Simulation summary

cubic Cd1 Se1 in #216, (111) CTB, rotation twin by PBEsol on r2SCAN geometries (remark: not checked against measurements) => fault energy 1.6 mJ/m²